Computed values

When the 121Sb Mössbauer spectrum of Na3YSb2Te6 in C2/m is calculated with r²SCAN+rVV10, the isomer shift against InSb (Sb) is -7.18 mm/s, the quadrupole coupling (Sb) is 0.30 mm/s, the field gradient Vzz (Sb) is -0.69 ×10²¹ V/m² and the field gradient's asymmetry (Sb) is 0.03.

When the 121Sb Mössbauer parameters of tetragonal Ba<sub>4</sub>SnSb in #141 is calculated with r2SCAN, the isomer shift against InSb (Sb) is 1.29 mm/s, the quadrupole coupling (Sb) is 0.16 mm/s, the field gradient Vzz (Sb) is -0.36 ×10²¹ V/m² and the field gradient's asymmetry (Sb) is 0.00.

When the 121Sb Mössbauer parameters of monoclinic Tl<sub>2</sub>U<sub>3</sub>SbO<sub>12</sub> in #12 is calculated with r2SCAN, the isomer shift against InSb (Sb) is 8.01 mm/s, the quadrupole coupling (Sb) is -1.06 mm/s, the field gradient Vzz (Sb) is 2.41 ×10²¹ V/m² and the field gradient's asymmetry (Sb) is 0.46.

When the 121Sb Mössbauer spectrum of Rb2PtSb2 in Cmcm is calculated with r²SCAN+rVV10, the isomer shift against InSb (Sb) is 0.03 mm/s, the quadrupole coupling (Sb) is -9.90 mm/s, the field gradient Vzz (Sb) is 22.6 ×10²¹ V/m² and the field gradient's asymmetry (Sb) is 0.21.

When the 121Sb Mössbauer spectrum of Mg3Sb2 in Fdd2 is calculated with r²SCAN+rVV10, the isomer shift against InSb (Sb) is 1.24 mm/s, the quadrupole coupling (Sb) is -3.14 mm/s, the field gradient Vzz (Sb) is 7.16 ×10²¹ V/m² and the field gradient's asymmetry (Sb) is 0.38.